Calculations on silver zinc gallium sulfide (AgZnGaS₃) (space group Cm) with LDA yield a conduction-band effective mass of 0.13 mₑ.

Calculations on MgHgZn₈Se₆Te₄ (space group C2) with SOGGA yield a conduction-band effective mass of 0.08 mₑ.

With rVV10, we obtain for GeH₂Br₂ (space group C2/m) (on the lattice of GeH2Cl2) a conduction-band effective mass of 0.38 mₑ.

Calculations on LaSn2BiO6 (space group R-3) (on the lattice of LaSn2TaO6) with r2SCAN yield a conduction-band effective mass of 0.89 mₑ.

With AM05, we obtain for CaSbAsO₆ (space group P-31m) (on the lattice of SrSbAsO6) a conduction-band effective mass of 0.48 mₑ.

Calculations on lithium barium chromium oxide (Li₂BaCrO₄) (space group I-42m) with AM05+U yield a conduction-band effective mass of 1.72 mₑ.

With HSE06, we obtain for CaInAlSe4 (space group I-4) (-1% biaxial strain in the (100) plane) a conduction-band effective mass of 0.29 mₑ.

With r²SCAN+rVV10, we obtain for manganese palladium platinum oxide (MnPdPtO₆) (space group P-31m) (remark: not the ground state) a conduction-band effective mass of 1.10 mₑ.

With TASK, we obtain for SeOF₂ (space group Pca2₁) a conduction-band effective mass of 1.27 mₑ.

Calculations on strontium magnesium phosphide (SrMg₅P₄) (space group P-3m1) with TPSS yield a conduction-band effective mass of 0.44 mₑ.

Calculations on C8H32B6CrO2 (space group P21/c) (at 1.5 GPa) with optB88-vdW (remark: not the ground state; doubtful: the cells may be in different spin or electronic states, so their differences needn't come from the stated change) yield a conduction-band effective mass of 6.67 mₑ.

With TASK, we obtain for CaAs₂O₄ (space group I4/mmm) a conduction-band effective mass of 0.31 mₑ.

Calculations on B₂AsP (space group P-4m2) with GFN1-xTB (tight binding) yield a conduction-band effective mass of 0.37 mₑ.

Calculations on litharge (PbO) (+2% uniaxial strain along [100], other dimensions held) with LDA yield a conduction-band effective mass of 0.30 mₑ.

Calculations on lead mercury zinc selenide (Pb₂Hg₂ZnSe₅) (space group I-4m2) with r2SCAN (remark: doubtful) yield a conduction-band effective mass of 0.33 mₑ.

Calculations on YVO4 (space group I41/amd) with LDA+U yield a conduction-band effective mass of 1.16 mₑ.

Calculations on Sc3AuO6 (space group P-1) with PBEsol yield a conduction-band effective mass of 1.69 mₑ.

With PBEsol, we obtain for HfTiO4 (space group Pmmn) a conduction-band effective mass of 0.91 mₑ.

Calculations on CsKH₂Cl₄ (space group I422) with WC yield a conduction-band effective mass of 0.44 mₑ.

Calculations on Sr2BiI (space group R-3m) with mBJ yield a conduction-band effective mass of 0.45 mₑ.

With rVV10, we obtain for C₁₆H₄Cl₄N₄ (space group P-1) a conduction-band effective mass of 3.99 mₑ.

Calculations on C₃H₅NS₂ (space group P-1) (at 1.5 GPa) with r²SCAN+D3(BJ) yield a conduction-band effective mass of 2.52 mₑ.

With HSE06, we obtain for BiPSe₃ (space group P2₁/m) (remark: doubtful) a conduction-band effective mass of 0.17 mₑ.

With HSE06+D3, we obtain for C7H4Cl2O (space group P21) a conduction-band effective mass of 3.52 mₑ.